Computed values

| formula | space group | system | method | remark | result |
|---|---|---|---|---|---|
| Ga2NSb | Pmc21 | at p = 2 GPa | DFT-LDA | - | density of electronic states g(E) within roughly 0.2 eV on either side of the Fermi level 0.207 states/eV per atom |
| Mg2PbSiAs4 | I-4 | - | GGA-PBEsol | - | cell volume per atom 26 Å3/atom |
| HgSnCl6 | R-3 | - | B1WC | - | theoretical bandgap 2.6 eV |
| CuInSb | P4/nmm | - | GGA-PBEsol | without LO-TO splitting | highest-frequency Γ mode without LO–TO splitting 159 cm-1 |
| Au5Pt3 | P4/mmm | - | MACE-MPA-0 (machine-learned potential) | - | bulk modulus B0 165 GPa |
| Al2Ir | Pmmm | - | optB86b-vdW | - | cell volume per atom 14 Å3/atom |
| NbPd2Zn3 | P4mm | - | rVV10 | doubtful: it includes the strain energy of another functional's geometry | enthalpy of formation -0.3 eV/atom |
| CaLaIrGa | Amm2 | - | GGA-PBEsol | without LO-TO splitting | highest-frequency Γ mode without LO–TO splitting 203 cm-1 |
| V2Sn | I4/mmm | +2% equibiaxial strain in (100) | GAM | - | cell volume per atom 16 Å3/atom |
| K2AuAgS2 | C2/m | - | HSE | doubtful | hole effective mass (harmonic mean over directions) 0.456 m_0 |
| cubic perovskite cesium germanium bromide | - | - | r²SCAN | - | enthalpy of formation -1.3 eV/atom |
| Mg2TeSe | P4/nmm | 4 + 4 superlattice | PET-OMAD-S+D3(BJ) (machine-learned potential) | - | cell volume per atom 22 Å3/atom |
| MoSTe | Cm | +1.5% strain applied along the [010] axis | HSE06+D3(BJ) | - | cell volume per atom 20 Å3/atom |
| MoNi2Cu | P4/mmm | - | PET-OMat-S (machine-learned potential) | without LO-TO splitting | highest-frequency Γ mode without LO–TO splitting 259 cm-1 |
| Sr2AsBr | R-3m | - | GGA-PBEsol | - | elastic stiffness coefficient c13 18.73 GPa; elastic stiffness coefficient c33 41.56 GPa; elastic stiffness coefficient c44 18.47 GPa; Poisson's ratio from the Hill-averaged bulk and shear moduli 0.245; polycrystalline longitudinal elastic wave velocity vl 3.593 km/s; polycrystalline transverse sound velocity 2.088 km/s |
| Ga4AsN3 | P-43m | - | MS-B86bl | - | mixing energy relative to GaAs and GaN in the F-43m structure 293.8 meV/atom |